Formula & Space group & Case & Theory & Result \\
\hline
VRu$_{2}$Zn intermetallic & P4/mmm & neutral vanadium on the ruthenium site, 32-atom cell & r2SCAN & density of states within about 0.4 eV of the Fermi level 0.618 states/eV per atom; spin polarisation near the Fermi level 7.50 %; net spin moment of the cell 2.851 μB; largest spin moment on one atom 1.961 μB \\
Ti$_{2}$Ag intermetallic & I4/mmm & copper-for-silver substitution (CuAg), 1 in 9 & PBEsol & density of states within about 0.4 eV of the Fermi level 0.817 states/eV per atom \\